First-principles data

orthorhombic Ca3SnF2 (space group Cmcm) by LDA => calculated largest gap near E_F 0.925 eV, calculated ε(lowest unoccupied) − ε(highest occupied) 0.925 eV
barium disilicide, (010) slab, ~8 Å thick, outermost Ba replaced by Sr by SCAN+rVV10 => electronic density of states near the Fermi level (within about 0.2 eV) 0.503 states/eV per atom